Simulation summary

| Crystal | Space group | System | Functional | Calculated E_g [eV] |
|---|---|---|---|---|
| LaFeF6 | Fm-3m, no. 225 | +1.6% biaxial strain in (110), no Poisson relaxation | PBEsol+DMFT | 5.93 |
| In4AlGaP2As4 | Cm, no. 8 | +1.5% biaxial strain in (001), no Poisson relaxation | DFT-PBEsol | 0.00 |
| Ga4Te3Se | P3m1 | at 1.5 GPa | rVV10 | 0.00 |
| CaCo2As2 | P-3m1, no. 164 | - | DFT-HSE06 | 0.00 |